First-principles data

NaMgAl(CN2)F4 in Pnma, orthorhombic, gap: HSE06, wavelength: 546, thickness: 500
functional: r2SCAN with independent particles and HSE06's gap
polarization anisotropy of the absorption onset: 2.52 eV
abs. coeff. (546 nm): 0.00 per μm
high-frequency dielectric constant ε∞ in the independent-particle approximation: 2.42
Abbe number: 47.8

AgMgF5 in C2/c, gap: G0W0, wavelength: 589, thickness: 500
functional: r2SCAN with independent particles and G0W0's gap
polarization anisotropy of the absorption onset: 0.13 eV
abs. coeff. (589 nm): 0.00 per μm
high-frequency dielectric constant ε∞ in the independent-particle approximation: 2.65
Abbe number: 24.8

SbTeCl9 in P63, hexagonal
functional: r2SCAN+D4 with independent particles and HSE06's gap
polarization anisotropy of the absorption onset: 0.03 eV

KTaN2 in I-42d, tetragonal, gap: own, wavelength: 589, thickness: 500
functional: r2SCAN with independent particles and r2SCAN's gap
polarization anisotropy of the absorption onset: 0.23 eV
abs. coeff. (589 nm): 0.00 per μm
photovoltaic efficiency limit for an absorber thickness of 500 nm: 3.2 %
high-frequency dielectric constant ε∞ in the independent-particle approximation: 5.38
Abbe number: 8.6

CdInBr3 in Pm-3m, cubic, gap: HSE06, wavelength: 589, thickness: 500
functional: r2SCAN with independent particles and HSE06's gap
polarization anisotropy of the absorption onset: 0.00 eV
abs. coeff. (589 nm): 0.00 per μm
photovoltaic efficiency limit for an absorber thickness of 500 nm: 5.3 %
high-frequency dielectric constant ε∞ in the independent-particle approximation: 4.41

(NH4)3Si4H8Cl3 in P2, gap: HSE06, wavelength: 589, thickness: 500
functional: r2SCAN+rVV10 with independent particles and HSE06's gap
polarization anisotropy of the absorption onset: 1.75 eV
abs. coeff. (589 nm): 0.00 per μm
high-frequency dielectric constant ε∞ in the independent-particle approximation: 3.35
Abbe number: 19.0

NaCuO in Cmcm, orthorhombic
functional: r2SCAN with independent particles and HSE06's gap
polarization anisotropy of the absorption onset: 1.11 eV

Tc5ZnGa3Si6 in C2, monoclinic, gap: G0W0, wavelength: 589, thickness: 500
functional: r2SCAN with independent particles and G0W0's gap
polarization anisotropy of the absorption onset: 0.20 eV
abs. coeff. (589 nm): 25.57 per μm
photovoltaic efficiency limit for an absorber thickness of 500 nm: 21.6 %
high-frequency dielectric constant ε∞ in the independent-particle approximation: 21.22

SrSeBr in P21/c, monoclinic
functional: r2SCAN with independent particles and HSE06's gap
polarization anisotropy of the absorption onset: 1.87 eV

Sb16O23 in P-421m, tetragonal, gap: HSE06, wavelength: 589, thickness: 500
functional: r2SCAN with independent particles and HSE06's gap
polarization anisotropy of the absorption onset: 0.12 eV
abs. coeff. (589 nm): 0.00 per μm
photovoltaic efficiency limit for an absorber thickness of 500 nm: 3.4 %
high-frequency dielectric constant ε∞ in the independent-particle approximation: 4.50
Abbe number: 14.8

K4HfTe3Cl2 in Cmcm, orthorhombic, gap: own, wavelength: 589, thickness: 500
functional: r2SCAN+rVV10 with independent particles and r2SCAN+rVV10's gap
polarization anisotropy of the absorption onset: 0.66 eV
abs. coeff. (589 nm): 1.73 per μm
photovoltaic efficiency limit for an absorber thickness of 500 nm: 18.0 %
high-frequency dielectric constant ε∞ in the independent-particle approximation: 6.75

SbI2F in Imm2, orthorhombic
functional: r2SCAN with independent particles and HSE06's gap
polarization anisotropy of the absorption onset: 0.26 eV